First-principles data

| Compound | Space group | Case | Functional | Result |
|---|---|---|---|---|
| TiRhCuSn | F-43m, #216 | - | DFT (r2SCAN) | lattice constant a 6.261 Å |
| Sr2Ir3PtGa4 | P-4m2, #115 | - | DFT (r2SCAN) | lattice constant a 4.300 Å; lattice constant c 10.32 Å |
| BaCd2 | Imma, #74 | - | DFT (r2SCAN) | lattice constant a 5.283 Å; lattice constant b 8.463 Å; lattice constant c 8.547 Å; density 6.295 g/cm³; mean distance to the nearest neighbour 3.199 Å; shortest distance between two atoms 3.013 Å |
| magnesium tetraphosphide (MgP4) | P-1, #2 | arsenic incorporated on the phosphorus sublattice (As(P)) (4-fold site), substitution level 1/24 | DFT (r2SCAN) | lattice constant a 5.117 Å; lattice constant b 5.186 Å; lattice constant c 7.580 Å; mean distance from the doped site to its 2 nearest neighbours 2.295 Å; change in volume per atom 0.736 % |
| Fr4AuCl3 | Cmmm | - | DFT (r2SCAN) | lattice constant a 10.22 Å; lattice constant b 14.42 Å; lattice constant c 5.087 Å |
| skutterudite ThPt4Ge12 | - | silver incorporated on the platinum sublattice (Ag(Pt)), substitution level 1/8 | DFT (r2SCAN) | lattice constant a 8.649 Å; mean distance from the doped site to its 6 nearest neighbours 2.581 Å; change in volume per atom 0.737 % |
| ScRhAs | P31m, #157 | - | DFT (PBEsol) | lattice constant a 6.549 Å; lattice constant c 3.869 Å |
| tetragonal silver gallium disulfide | - | bismuth incorporated on the silver sublattice (Bi(Ag)), Bi doping level: 25% | DFT (r2SCAN) | lattice constant a 5.942 Å; lattice constant c 10.31 Å; change in volume per atom 5.595 % |